Q: What does DFT (r2SCAN) give for ZrWSn2S8 (C2/m, monoclinic) (shear strain of +1.12% between the [010] and [001] directions)?
A: The calculated Eg is 0.00 eV.